{"formula": "MgPt5", "sg": "Cmmm", "case": "interstitial Pt", "xc": "r2SCAN meta-GGA", "lattice volume expansion due to a single platinum interstitial [Å3]": 27.4, "M_tot(host cell + one Pt atom) − M_tot(host cell) [μ_B]": 0.00}